First-principles data

* Mo3ReS6Se2 (No. 25): r2SCAN+D3(BJ) density of states within about 0.4 eV of the Fermi energy 0.263 states/eV per atom
* C40 titanium disilicide (No. 180), Cd_{Si}, 16.7% Cd: PBEsol density of states within about 0.4 eV of the Fermi energy 0.658 states/eV per atom